{"formula": "FeSbSe", "sg": "P2₁/c", "case": "manganese substitutional on iron, substitution level 1/12", "xc": "r²SCAN", "remark": "doubtful", "net magnetic moment of the simulation cell (spin only) [μB]": 1, "maximum local spin moment [μB]": 3.266}
{"formula": "Ga₄ZnMgO₈", "sg": "C2/m", "case": "neutral gallium vacancy defect (4-fold site), supercell size: 28 atoms", "xc": "DD-RSH-CAM", "remark": "doubtful: the result may owe much to the strain of another method's geometry", "computed largest Eg near the Fermi energy [eV]": 3.027, "computed highest occupied to lowest unoccupied eigenvalue gap [eV]": 3.027, "lab value": "undoped Zn0.5Mg0.5Ga2O4 (alloy, spinel, Fd-3m): optical gap 4.75 eV (single crystal, pseudo-direct, optical absorption)"}
{"formula": "GeSiCSn", "sg": "I2₁2₁2₁", "case": "arsenic substitutional on tin, substitution level 1/8", "xc": "r²SCAN", "unit-cell parameter a [Å]": 5.127, "length of lattice vector b [Å]": 5.347, "cell length c [Å]": 10.36, "mean dopant-site bond length (CN = 2) [Å]": 2.279, "change in cell volume per atom [%]": -0.958}
{"formula": "BaLa3Ag4", "sg": "P4/mmm", "xc": "r²SCAN", "unit-cell parameter a [Å]": 5.499, "cell length c [Å]": 7.690}
{"formula": "Be₂Ge₂PAs₃", "sg": "C2", "xc": "HSE", "computed largest Eg near the Fermi energy [eV]": 1.385, "computed highest occupied to lowest unoccupied eigenvalue gap [eV]": 1.385}
{"formula": "Ni₂Co₂Si₃Ge₅", "sg": "Cm", "case": "neutral germanium on the silicon site (site 2 of 3), pure-element reservoirs, 36-atom supercell", "xc": "r²SCAN+rVV10", "remark": "doubtful: it includes the strain energy of another functional's geometry", "formation energy [eV]": 0.24}
{"formula": "alpha-OsP₄", "case": "cobalt substitutional on osmium, substitution level 1/6", "xc": "EV93", "computed highest occupied to lowest unoccupied eigenvalue gap [eV]": 0.000}
{"formula": "Mn2Cr3AlSe8", "sg": "R-3m", "case": "I substituting for Se (next to 3 Cr and 1 Mn), 1 in 16", "xc": "r²SCAN+rVV10", "computed largest Eg near the Fermi energy [eV]": 0.566, "computed highest occupied to lowest unoccupied eigenvalue gap [eV]": 0.000}
{"formula": "PbSr₄S₅", "sg": "I4/mmm", "xc": "GGA-PBEsol", "remark": "without LO-TO splitting", "highest-frequency Γ mode without LO–TO splitting [cm⁻¹]": 253}
{"formula": "Ni₂Hf₆CO", "sg": "C2/m", "xc": "WC", "density of states N(E) averaged over approximately EF ± 0.4 eV [states/eV per atom]": 0.544}
{"formula": "Al₂RuMo₅", "sg": "P4̄m2", "case": "neutral aluminum on the ruthenium site, pure-element reservoirs, 32-atom supercell", "xc": "r²SCAN", "formation energy [eV]": 0.66}
{"formula": "(112̄0)-oriented Ni₂LaMgSi₂ surface", "sg": "P3̄m1", "case": "film thickness 4.1 Å", "xc": "r²SCAN", "WF [eV]": 3.62}
{"formula": "ZrVTe4", "sg": "P2/m", "case": "sheet, 2 layers", "xc": "HSE06+D3(BJ)", "WF [eV]": 5.39}
{"formula": "(001)-oriented VTlK₂Se₄ surface", "sg": "I4̄2m", "case": "film thickness 19.1 Å", "xc": "BEEF-vdW", "remark": "doubtful: it includes the strain energy of another functional's geometry", "surface energy per unit area [J m⁻²]": 0.22}
{"formula": "BaZnSe2", "sg": "P42/m", "xc": "HSE", "unit-cell parameter a [Å]": 7.302, "cell length c [Å]": 5.368, "mass density [g cm⁻³]": 4.185, "avg. NN distance rNN [Å]": 2.686, "shortest interatomic contact [Å]": 2.504}
{"formula": "Pt5In2", "sg": "Cccm", "xc": "GGA-PBEsol", "density of states N(E) averaged over approximately EF ± 0.4 eV [states/eV per atom]": 0.515}
{"formula": "Ga₃NiIr₄Y₂", "sg": "C222", "case": "aluminum substitutional on gallium (4-fold site), substitution level 1/9", "xc": "HSE", "density of states N(E) averaged over approximately EF ± 0.4 eV [states/eV per atom]": 0.425}
{"formula": "AlZn₂NaSeS₃", "sg": "Cm", "xc": "SCAN+rVV10", "electron band mass [m₀]": 0.22}
{"formula": "YIn3Te4", "sg": "R-3m", "xc": "GGA-PBEsol", "density of states N(E) averaged over approximately EF ± 0.4 eV [states/eV per atom]": 0.353}
{"formula": "Hf6VC7", "sg": "C2/m", "case": "neutral C vacancy (site 4 of 4), 42-atom cell", "xc": "GGA-PBEsol", "density of states N(E) averaged over approximately EF ± 0.4 eV [states/eV per atom]": 0.218}
{"formula": "SnPb₂CaTe₄", "sg": "P2/m", "xc": "r²SCAN0", "computed band gap Eg [eV]": 1.66}
{"formula": "IrPd₃Yb₂", "sg": "R3̄m", "xc": "SevenNet-l3i5 (machine-learned potential)", "remark": "doubtful: the cell and its end members may not have kept one structure", "ΔE_mix vs. Fd3̄m YbIr₂ and Fd3̄m YbPd₂ [meV atom⁻¹]": 75.56}
{"formula": "NiPt₉Sc₂", "sg": "P4/mmm", "case": "tantalum substitutional on scandium, substitution level 1/4", "xc": "GGA-PBEsol", "remark": "doubtful", "net magnetic moment of the simulation cell (spin only) [μB]": 2.536, "maximum local spin moment [μB]": 0.722}
{"formula": "ZnAuYLa", "sg": "P4mm", "case": "neutral gold on the yttrium site, pure-element reservoirs, 32-atom supercell", "xc": "r²SCAN+SOC", "remark": "doubtful: it includes the strain energy of another functional's geometry", "formation energy [eV]": 0.74}